an adlayer of IrCp on Ir(111), 1.61 nm² cell by rev-vdW-DF2 (remark: not checked against measurements) → adlayer formation energy per adsorbate at 0.6/nm², with bulk Ir, gaseous CH4 and gaseous H2 as reference states 4.85 eV, adlayer formation energy per adsorbate at 1.2/nm², with bulk Ir, gaseous CH4 and gaseous H2 as reference states 4.95 eV, adlayer formation energy per adsorbate at 1.9/nm², with bulk Ir, gaseous CH4 and gaseous H2 as reference states 5.03 eV, adlayer formation energy per adsorbate at 2.5/nm², with bulk Ir, gaseous CH4 and gaseous H2 as reference states 5.10 eV, adlayer formation energy per adsorbate at 3.1/nm², with bulk Ir, gaseous CH4 and gaseous H2 as reference states 5.14 eV, adlayer formation energy per adsorbate at 3.7/nm², with bulk Ir, gaseous CH4 and gaseous H2 as reference states 5.28 eV